Calculations on the ligand transfer F* + SiCl(CH3)3 → Cl* + SiF(CH3)3, which hands Cl to a top Si atom (originally bonded to 3 O and 1 F) on F-covered α-cristobalite SiO2(101), 4.9 F per nm² (1.63 nm² surface cell) with transition-state theory on RPBE//r²SCAN+rVV10 (remark: r2SCAN+rVV10 missed its lab check on barriers) yield a log10 r (r in s⁻¹ per free site) from the gas phase at 1 Torr, 150 °C of -27.6, a log10 r (r in s⁻¹ per free site) from the gas phase at 1 Torr, 250 °C of -22.3 and a log10 r (r in s⁻¹ per free site) from the gas phase at 1 Torr, 350 °C of -18.6.